With transition-state theory on rev-vdW-DF2//r2SCAN+rVV10 (no better than guessing on published processes), we obtain for the initial uptake of RuO4 after the inhibitor C6H6 (100 Pa; a full layer wherever it stays) on clean Ru(0001) vs. amorphous SiO₂ with 4.1 OH/nm² (at 10 Pa precursor) (remark: this method missed its lab check on sticking probabilities; first steps on ideal surfaces, not a film's selectivity; one patch of a glass that a learned potential made; the limits are for a further step that takes 1 s or no time; the slab has a lower form; this approach missed its lab check on selectivity; uptake on Ru(0001) may be too high) a lower estimate of log10 of the relative uptake rate, Ru(0001) vs. SiO₂, at T = 150 °C of 12.2 and a maximum log10 ratio of uptake rates, Ru(0001) over SiO₂, at 150 °C (upper bound) of 24.7.